DFT results

crystal, symmetry, case, functional, remark, surface energy [J/m2]
Au13Cu2(110) slab, P-1, 7.9 Å thick film, EAM (force field), -, 1.47
La8Al2Ge(001) slab, C2/m, 13.4 Å thick film, GGA-PBEsol, -, 0.95
GaAlBAs3, Imm2, "(100) surface, 3.8 Å film", HSE, doubtful: it includes the strain energy of another functional's geometry, 0.57
In2PAs(110) slab, Pmn2_1, 8.2 Å thick film, GGA-PBEsol, -, 0.76
SrPbSe2(11-20) slab, R-3m, 4.4 Å thick film, SevenNet-0 (machine-learned potential), -, 0.32
YBiO3(10-11) slab, R-3, 9.8 Å thick film, r²SCAN, -, 0.86
TaMoSi(010) slab, Ima2, 12.0 Å thick film, HSE, doubtful: it includes the strain energy of another functional's geometry, 3.22
C54 RuAl2(001) slab, -, 11.0 Å thick film, rSCAN, doubtful: it includes the strain energy of another functional's geometry, 2.03
K2CdSbH(100) slab, P2_1/m, 21.2 Å thick film, HSE, -, 0.14
HfNb2VC4(100) slab, I4/mmm, 11.1 Å thick film, GGA-PBEsol, -, 1.67
Y2PTe(11-20) slab, P6_3/mmc, 10.1 Å thick film, PET-OMat-S (machine-learned potential), -, 1.07
Mg4SnSb, P4/mmm, "(101) surface, 15.7 Å film", PET-OMat-S (machine-learned potential), -, 0.36